DFT results

Within HSE06, Zn at a substitutional site adjacent to a H interstitial defect (Zn_Si–H_i) in Si-I (charge 0, spin 1/2, about C1 symmetry, nucleus: Si with 3 Si at 2.32 to 2.35 Å and 1 Zn at 2.39 Å, with the most spin) (remark: probably depends on the cell's size) is found to have an atomic spin population (Voronoi partitioning) of 0.182 electrons, a PAW-sphere s spin population of the atom of 0.007 electrons, an atomic p spin population ρ_p (PAW sphere) of 0.078 electrons and an integrated d spin density inside the atomic PAW sphere of 0.002 electrons. Cl on the C site adjacent to a Si vacancy (ClC–VSi) in 4H-SiC (4H polytype, charge +1, spin 1, on the hexagonal site of Si and the quasi-cubic site of C, about Cs symmetry, nucleus: Si with 4 C at 1.83 to 1.91 Å, 1.83 Å from the atom with the most spin, mean of 4 alike) was studied in PBEsol on HSE06 geometries, where its atomic spin population (Voronoi partitioning) equals 0.014 electrons. Within r2SCAN on HSE06 geometries, Fe on the Hf site (FeHf) in monoclinic HfO2 (charge +2, spin 3, about C1 symmetry, nucleus: Fe with 6 O at 1.80 to 2.21 Å, part of the defect and with the most spin) (remark: a lower, rearranged state exists) is found to have an atomic spin population (Voronoi partitioning) of 3.436 electrons.